Simulation summary

## (101) surface of α-cristobalite SiO$_{2}$ with a single-silanol density of 4.9 nm⁻², etch step (*O)Si(OH)3 + H3PO4(g) → *OH + Si(OH)3(OPO(OH)2)(g) (H3PO4 breaking the last Si-O back bond; once the site has reacted with 2 H2O), periodic slab with a lateral area of 1.63 nm²
rev-vdW-DF2//r²SCAN+rVV10 results
remark: r2SCAN+rVV10 missed its lab check on barriers
activation barrier (from the adsorbed state): 1.82 eV
transition-state energy (relative to the separated reactants): 0.54 eV

## H-terminated Si(001)-(2×1) except at the reaction site, reaction GeH3CH3(g) → GeH2CH3* + H* (dissociative adsorption) at the two atoms of one dimer (bare Si and bare Si), 2.36 nm² slab cell
rev-vdW-DF2//r²SCAN+rVV10 results
remark: r2SCAN+rVV10 missed its lab check on barriers
activation barrier (from the adsorbed state): 0.32 eV
transition-state energy (relative to the separated reactants): -0.16 eV
reverse barrier: 2.20 eV